G0W0@ωB97X-D3(BJ)//ωB97X-D3(BJ) run on gaseous Re(NH2), name: amidorhenium (remark: not checked against measurements) finished: binding energy of occupied level 7 counted down from the HOMO, degenerate levels counted once = 13.9 eV, binding energy of occupied level 8 counted down from the HOMO, degenerate levels counted once = 14.2 eV, binding energy of occupied level 9 counted down from the HOMO, degenerate levels counted once = 16.7 eV, binding energy of occupied level 10 counted down from the HOMO, degenerate levels counted once = 26.2 eV
G0W0@ωB97X-D3(BJ)//ωB97X-D3(BJ) run on gaseous B(CH2SiMe3)Cl2, name: dichloro(trimethylsilylmethyl)borane finished: binding energy of occupied level 7 counted down from the HOMO, degenerate levels counted once = 13.9 eV, binding energy of occupied level 8 counted down from the HOMO, degenerate levels counted once = 14.4 eV, binding energy of occupied level 9 counted down from the HOMO, degenerate levels counted once = 14.7 eV, binding energy of occupied level 10 counted down from the HOMO, degenerate levels counted once = 15.5 eV, binding energy of occupied level 11 counted down from the HOMO, degenerate levels counted once = 15.9 eV, binding energy of occupied level 12 counted down from the HOMO, degenerate levels counted once = 16.8 eV
G0W0@ωB97X-D3(BJ)//ωB97X-D3(BJ) run on gaseous MgCp, name: (cyclopentadienyl)magnesium (remark: not checked against measurements) finished: binding energy of occupied level 7 counted down from the HOMO, degenerate levels counted once = 17.9 eV, binding energy of occupied level 8 counted down from the HOMO, degenerate levels counted once = 22.4 eV, binding energy of occupied level 9 counted down from the HOMO, degenerate levels counted once = 26.9 eV
G0W0@ωB97X-D3(BJ)//ωB97X-D3(BJ) run on gaseous SiF2(NEt2), name: (diethylamido)difluorosilicon (remark: not checked against measurements) finished: binding energy of occupied level 7 counted down from the HOMO, degenerate levels counted once = 13.5 eV, binding energy of occupied level 8 counted down from the HOMO, degenerate levels counted once = 13.9 eV, binding energy of occupied level 9 counted down from the HOMO, degenerate levels counted once = 14.8 eV, binding energy of occupied level 10 counted down from the HOMO, degenerate levels counted once = 14.9 eV, binding energy of occupied level 11 counted down from the HOMO, degenerate levels counted once = 14.9 eV, binding energy of occupied level 12 counted down from the HOMO, degenerate levels counted once = 15.3 eV
G0W0@ωB97X-D3(BJ)//ωB97X-D3(BJ) run on gaseous IrClBr2, name: dibromochloroiridium (remark: not checked against measurements) finished: binding energy of occupied level 7 counted down from the HOMO, degenerate levels counted once = 11.1 eV, binding energy of occupied level 8 counted down from the HOMO, degenerate levels counted once = 11.5 eV, binding energy of occupied level 9 counted down from the HOMO, degenerate levels counted once = 11.8 eV, binding energy of occupied level 10 counted down from the HOMO, degenerate levels counted once = 12.0 eV, binding energy of occupied level 11 counted down from the HOMO, degenerate levels counted once = 12.2 eV, binding energy of occupied level 12 counted down from the HOMO, degenerate levels counted once = 12.4 eV
G0W0@ωB97X-D3(BJ)//ωB97X-D3(BJ) run on gaseous Co(NMe2)2, name: bis(dimethylamido)cobalt (remark: not checked against measurements) finished: binding energy of occupied level 7 counted down from the HOMO, degenerate levels counted once = 9.8 eV, binding energy of occupied level 8 counted down from the HOMO, degenerate levels counted once = 10.6 eV, binding energy of occupied level 9 counted down from the HOMO, degenerate levels counted once = 10.8 eV, binding energy of occupied level 10 counted down from the HOMO, degenerate levels counted once = 11.2 eV, binding energy of occupied level 11 counted down from the HOMO, degenerate levels counted once = 12.0 eV, binding energy of occupied level 12 counted down from the HOMO, degenerate levels counted once = 12.2 eV
G0W0@ωB97X-D3(BJ)//ωB97X-D3(BJ) run on gaseous V(OiPr)3, name: triisopropoxovanadium (remark: not checked against measurements) finished: binding energy of occupied level 7 counted down from the HOMO, degenerate levels counted once = 10.8 eV, binding energy of occupied level 8 counted down from the HOMO, degenerate levels counted once = 12.6 eV, binding energy of occupied level 9 counted down from the HOMO, degenerate levels counted once = 12.9 eV, binding energy of occupied level 10 counted down from the HOMO, degenerate levels counted once = 13.1 eV, binding energy of occupied level 11 counted down from the HOMO, degenerate levels counted once = 13.4 eV, binding energy of occupied level 12 counted down from the HOMO, degenerate levels counted once = 13.8 eV
G0W0@ωB97X-D3(BJ)//ωB97X-D3(BJ) run on gaseous CrO2Cl(NH2), name: amidochlorodioxochromium (remark: not checked against measurements) finished: binding energy of occupied level 7 counted down from the HOMO, degenerate levels counted once = 14.0 eV, binding energy of occupied level 8 counted down from the HOMO, degenerate levels counted once = 14.3 eV, binding energy of occupied level 9 counted down from the HOMO, degenerate levels counted once = 15.0 eV, binding energy of occupied level 10 counted down from the HOMO, degenerate levels counted once = 15.1 eV, binding energy of occupied level 11 counted down from the HOMO, degenerate levels counted once = 15.7 eV, binding energy of occupied level 12 counted down from the HOMO, degenerate levels counted once = 18.3 eV
G0W0@ωB97X-D3(BJ)//ωB97X-D3(BJ) run on gaseous HfOBr2, name: dibromooxohafnium (remark: not checked against measurements) finished: binding energy of occupied level 7 counted down from the HOMO, degenerate levels counted once = 23.8 eV, binding energy of occupied level 8 counted down from the HOMO, degenerate levels counted once = 26.9 eV
G0W0@ωB97X-D3(BJ)//ωB97X-D3(BJ) run on gaseous Sc(NMe2)3, name: tris(dimethylamido)scandium (remark: not checked against measurements) finished: binding energy of occupied level 7 counted down from the HOMO, degenerate levels counted once = 13.5 eV, binding energy of occupied level 8 counted down from the HOMO, degenerate levels counted once = 14.6 eV, binding energy of occupied level 9 counted down from the HOMO, degenerate levels counted once = 15.1 eV, binding energy of occupied level 10 counted down from the HOMO, degenerate levels counted once = 15.7 eV, binding energy of occupied level 11 counted down from the HOMO, degenerate levels counted once = 19.5 eV, binding energy of occupied level 12 counted down from the HOMO, degenerate levels counted once = 22.5 eV
G0W0@ωB97X-D3(BJ)//ωB97X-D3(BJ) run on gaseous Ru(OAc)3, name: tris(acetato)ruthenium (remark: not checked against measurements) finished: binding energy of occupied level 7 counted down from the HOMO, degenerate levels counted once = 11.7 eV, binding energy of occupied level 8 counted down from the HOMO, degenerate levels counted once = 12.0 eV, binding energy of occupied level 9 counted down from the HOMO, degenerate levels counted once = 12.4 eV, binding energy of occupied level 10 counted down from the HOMO, degenerate levels counted once = 12.7 eV, binding energy of occupied level 11 counted down from the HOMO, degenerate levels counted once = 13.8 eV, binding energy of occupied level 12 counted down from the HOMO, degenerate levels counted once = 14.2 eV
G0W0@ωB97X-D3(BJ)//ωB97X-D3(BJ) run on gaseous SiCl2(NHMe2), name: dichloro(dimethylamine)silicon finished: binding energy of occupied level 7 counted down from the HOMO, degenerate levels counted once = 12.8 eV, binding energy of occupied level 8 counted down from the HOMO, degenerate levels counted once = 14.7 eV, binding energy of occupied level 9 counted down from the HOMO, degenerate levels counted once = 15.4 eV, binding energy of occupied level 10 counted down from the HOMO, degenerate levels counted once = 15.6 eV, binding energy of occupied level 11 counted down from the HOMO, degenerate levels counted once = 16.7 eV, binding energy of occupied level 12 counted down from the HOMO, degenerate levels counted once = 17.8 eV
G0W0@ωB97X-D3(BJ)//ωB97X-D3(BJ) run on gaseous Ni(CO)3(SMe2), name: tricarbonyl(dimethyl sulfide)nickel (remark: not checked against measurements) finished: binding energy of occupied level 7 counted down from the HOMO, degenerate levels counted once = 13.5 eV, binding energy of occupied level 8 counted down from the HOMO, degenerate levels counted once = 14.3 eV, binding energy of occupied level 9 counted down from the HOMO, degenerate levels counted once = 14.9 eV, binding energy of occupied level 10 counted down from the HOMO, degenerate levels counted once = 15.2 eV, binding energy of occupied level 11 counted down from the HOMO, degenerate levels counted once = 15.5 eV, binding energy of occupied level 12 counted down from the HOMO, degenerate levels counted once = 15.5 eV
G0W0@ωB97X-D3(BJ)//ωB97X-D3(BJ) run on gaseous BuPO3H2, name: butylphosphonic acid finished: binding energy of occupied level 7 counted down from the HOMO, degenerate levels counted once = 13.4 eV, binding energy of occupied level 8 counted down from the HOMO, degenerate levels counted once = 14.0 eV, binding energy of occupied level 9 counted down from the HOMO, degenerate levels counted once = 15.0 eV, binding energy of occupied level 10 counted down from the HOMO, degenerate levels counted once = 15.1 eV, binding energy of occupied level 11 counted down from the HOMO, degenerate levels counted once = 15.3 eV, binding energy of occupied level 12 counted down from the HOMO, degenerate levels counted once = 16.0 eV
G0W0@ωB97X-D3(BJ)//ωB97X-D3(BJ) run on gaseous TaCl4(NSi2H6), name: tetrachloro(disilylamido)tantalum (remark: not checked against measurements) finished: binding energy of occupied level 7 counted down from the HOMO, degenerate levels counted once = 13.1 eV, binding energy of occupied level 8 counted down from the HOMO, degenerate levels counted once = 13.2 eV, binding energy of occupied level 9 counted down from the HOMO, degenerate levels counted once = 13.4 eV, binding energy of occupied level 10 counted down from the HOMO, degenerate levels counted once = 13.6 eV, binding energy of occupied level 11 counted down from the HOMO, degenerate levels counted once = 14.0 eV, binding energy of occupied level 12 counted down from the HOMO, degenerate levels counted once = 14.3 eV
G0W0@ωB97X-D3(BJ)//ωB97X-D3(BJ) run on gaseous [CuF]2, name: copper monofluoride dimer (remark: not checked against measurements) finished: binding energy of occupied level 7 counted down from the HOMO, degenerate levels counted once = 12.3 eV, binding energy of occupied level 8 counted down from the HOMO, degenerate levels counted once = 12.3 eV, binding energy of occupied level 9 counted down from the HOMO, degenerate levels counted once = 12.8 eV, binding energy of occupied level 10 counted down from the HOMO, degenerate levels counted once = 14.8 eV, binding energy of occupied level 11 counted down from the HOMO, degenerate levels counted once = 15.5 eV, binding energy of occupied level 12 counted down from the HOMO, degenerate levels counted once = 33.0 eV